Computed values

A K dopant on a Mo site (site 1 of 2) in MoN (P6_3/mmc) (1 in 16) was studied in HSE, where its D(E) averaged from about 0.4 eV below to about 0.4 eV above E_F equals 0.276 states/eV per atom.
Within OFR2, a Fe dopant on a Ni site in Ti4NiC2 (Cmcm) (1 in 6) is found to have a D(E) averaged from about 0.4 eV below to about 0.4 eV above E_F of 0.576 states/eV per atom.
Pt2AuSn4 (R-3m) was studied in HSE (remark: doubtful: it includes the strain energy of another functional's geometry), where its formation energy equals -0.5 eV per atom.
Within rSCAN, Br substituting for S (site 1 of 3) in orpiment (As2S3) (P21/c) (1 in 24) (remark: doubtful: it includes the strain energy of another functional's geometry) is found to have a substitutional energy of 0.9 eV.
the (110) B2 ZrCo surface (11.1 Å film) was studied in MVS (remark: not the ground state), where its magnetization M equals 0.3 μB/atom.
Within optB88-vdW, TiNb2Ga2 (P4/mbm) (remark: doubtful: it includes the strain energy of another functional's geometry) is found to have a formation energy of -0.3 eV per atom.
A neutral Ni antisite on the Ta site in TaNi5 (F-43m) (24-atom cell) was studied in LDA (remark: doubtful), where its total spin moment per cell equals 0.013 μB and its largest local magnetic moment (spin contribution) equals 0.004 μB.
Within GGA-PBEsol, the (101) MoCuAl4 surface (P4/mmm) (16.9 Å film) is found to have a D(E) averaged from about 0.2 eV below to about 0.2 eV above E_F of 0.599 states/eV per atom.
Within PBEsol+D3(BJ), the (100) CuSn4 surface (P4/nbm) (12.6 Å film) (remark: doubtful: the cells may differ in a second way, such as a distortion that only some of them made, so their differences needn't come from the stated change) is found to have an electron work function of 4.1 eV.
A neutral H vacancy in Rb2MgFeH6 (P-3m1) (60-atom cell) was studied in r²SCAN, where its total spin moment per cell equals 1 μB and its largest local magnetic moment (spin contribution) equals 1.169 μB.
In3Cu2Co2Sb3 (P3m1) was studied in MACE-MPA-0 (machine-learned potential), where its VRH shear modulus G equals 25.36 GPa, its VRH Young's modulus equals 67.97 GPa, its C11 equals 102.8 GPa, its C12 equals 58.96 GPa, its C13 equals 55.65 GPa and its C33 equals 91.94 GPa.
Within PBEsol+D3(BJ), a 2D form of Si2Te2I (P-1) (4 layers) is found to have an EA of 3.1 eV.
Within optB88-vdW, Ba substituting for Y in YRhH6 (R-3m) (1 in 4) (remark: doubtful: it includes the strain energy of another functional's geometry) is found to have a substitutional energy of 2.3 eV.
Within r2SCAN+rVV10, a neutral Se-on-S antisite (site 3 of 3) in Hf5S3Se5Te2 (P3m1) (45-atom cell, from the pure elements) is found to have a formation energy E_f of 0.4 eV.
The (001) surface of Ca5Se4Te (I4/m) (11.9 Å film) was studied in HSE, where its ionization potential equals 5.3 eV.
Within r²SCAN, a (100) film of Ni3Ge (about 9 Å thick, with Pd for the outermost Ni) is found to have a D(E) averaged from about 0.2 eV below to about 0.2 eV above E_F of 0.568 states/eV per atom.